SrMgSn in No. 186 by optB86b-vdW => magnetic moment per atom 0.00 μB/atom